First-principles data

## O₉V₅ (C2/m)
DFT (r2SCAN) results
shear modulus: 61 GPa
Young's modulus: 159 GPa